Calculated properties

HSE06 run on B4 zinc oxide, oxygen divacancy (V_O–V_O), net spin 1 μB at charge +3 and 0 μB at charge +2 (remark: one charge is never the lowest (negative U); the pair isn't bound at some charges) finished: (2+/3+) thermodynamic transition level above the valence band edge = 0.40 eV, (2+/3+) thermodynamic transition level below the conduction band edge = 2.14 eV
r2SCAN+rVV10//rev-vdW-DF2 run on reaction Ru(Cp)* → Ru(cyclo[CCHCHCHCH])* + H* on Ru(10-11) (remark: this method puts whole depositions too far uphill) finished: reaction energy relative to isolated adsorbed species, without coadsorbate interactions = -0.26 eV
scalar-relativistic PBE0 run on pair of neutral Mn and Fe atoms in vacuum, lowest electronic state found, spin-unrestricted (remark: unlike r2SCAN's) finished: 2M_S at R = 1.2 Å = 1, 2M_S at R = 1.3 Å = 1, 2M_S at R = 1.4 Å = 1
HSE06 on r2SCAN geometries run on a-InGaO (In:Ga = 1:2), Ga atom (bonded to 4 O; 3.59 Å from the defect) at an O vacancy holding two H (charge +2; as one H on metal and a hydroxyl; the missing O was bonded to 4 Ga; nearest metals Ga at 1.8 Å, Ga at 2.0 Å, Ga at 2.2 Å, Ga at 2.2 Å and Ga at 3.3 Å) (remark: such values missed their lab check; a learned potential made the glass) finished: ⁷¹Ga NMR quadrupolar coupling parameter C_Q = -15.1 MHz
r²SCAN run on N dangling bond (back-bonded to two Si) near the nitrided SiO2/Si(110) interface, 0.2 Å into the Si from interface 2, Fermi level at the VBM of Si, against H2 molecules (remark: one site in one model; the defect moves or rebonds away from this site; not checked against measurements) finished: formation energy starting from the H-saturated site, charge state q = +1 = 0.68 eV, formation energy starting from the H-saturated site, charge state q = 0 = 1.01 eV
LC-ωPBE-D3(BJ)/SMD//B3LYP-D4 run on solution-phase oxidation by HO2⁻ of the Si–Si linkage in Si(SiH3)2F–SiH3 (a cluster mimicking silicon, with water as solvent), 3 further explicit waters, etchant at 1 mol/L, multistep oxidation (remark: this method missed its lab check) finished: ΔGRC relative to isolated reactants (T = 25 °C) = 21.7 kJ/mol, Gibbs free energy at 25 °C of adduct intermediate Int1 referenced to the infinitely separated reactants = 19.7 kJ/mol, Gibbs energy of the second transition state relative to the separated reactants (Si-O forms and Si-O breaks, 25 °C) = 26.2 kJ/mol, Gibbs energy of the second intermediate relative to the separated reactants (with the bond whole, 25 °C) = 18.4 kJ/mol, Gibbs energy of the third transition state relative to the separated reactants (Si-O forms and Si-O breaks, 25 °C) = 25.2 kJ/mol, Gibbs energy of the third reaction intermediate (adduct) minus the summed Gibbs energies of the individual reactants at 25 °C = -24.9 kJ/mol
PBEsol on HSE06 geometries run on monoclinic hafnia, silicon–vacancy defect pair (Si_Hf–V_O), charge +1, spin 1/2, on the O site with 3 Hf at a mean 2.08 Å, about C1 symmetry, nucleus: Hf with 7 O at 2.02 to 2.36 Å, 3.46 Å from the atom with the most spin (remark: this charge is never the stable one) finished: N↑ − N↓ in the atom's Voronoi cell = 0.005 electrons
r²SCAN run on CoAl (cobalt aluminide) (space group Pm-3m, No. 221), V_Al–Cl complex, Cl next to 8 Co and 1 Al, including the vacancy's formation, Cl taken from Cl2 gas, removed Al referred to the pure element (remark: not checked against measurements; run without spin, though r2SCAN would give the crystal moments) finished: E_sol (no ZPE) = 5.45 eV, solution energy E_sol including zero-point energy = 5.48 eV
HSE06 run on single N-for-O substitution in an amorphous oxide with cation composition In:Ga:Zn = 1:2:1, at an O site originally bonded to Zn at 1.99 Å, In at 2.16 Å, Ga at 2.18 Å, In at 2.23 Å (remark: a learned potential made the glass; not checked against measurements, and a related check on crystals missed; the RPA puts such levels lower in energy; one site in one model) finished: (1−/1+) thermodynamic transition level below the conduction band edge = 1.32 eV
r2SCAN ΔSCF on r2SCAN+rVV10 geometries run on β-Si3N4 (0001) surface without adsorbates, surface Si atom (bonded to 3 N, and to Cl of the adsorbate; 0.3 Å below the adsorbate-free surface's top heavy atom; one of 3 alike) beside intact adsorbed HfCl4, coverage 0.67 per nm² (remark: its lab check passed, but had no case like this; the surface is metastable, as it has a lower form; partly dissociated, with a bond stretched by over 18%) finished: Si 2p3/2 core ionization energy (relative to the vacuum level of the surface with no adsorbate, calibrated using one experimental peak) = 107.59 eV, silicon 2p3/2 core-electron binding energy shift (ΔCEBE) from the same level in the substrate = 0.78 eV, initial-state Si 2p3/2 chemical shift referenced to the substrate signal = 0.82 eV, final-state term of ΔEB(Si 2p3/2) relative to the substrate peak = -0.04 eV
harmonic transition-state theory on RPBE//rev-vdW-DF2 run on the reaction RhCp(CO)2* + O* → Rh(cyclo[CCHCHCHCH])(CO)2* + OH* on Rh(111) precovered with 10.2 O per nm², 1.57 nm² cell (remark: may be too fast, as any rise to the separated fragments isn't counted) finished: 200 °C forward rate constant per site at unit coverages, log10(k/s⁻¹) = -8.9, 300 °C forward rate constant per site at unit coverages, log10(k/s⁻¹) = -5.1, 400 °C forward rate constant per site at unit coverages, log10(k/s⁻¹) = -2.4
HSE06 run on H interstitial in an Pt(111)/amorphous SiO2/Pt(111) stack, 1.7 Å from the electrode's outer plane at interface 1, 9.9×10¹³ per cm² (remark: one site in one model; run without spin) finished: change in the electrode's Bader electron count caused by the defect = 0.04, Bader charge on H = 0.05 e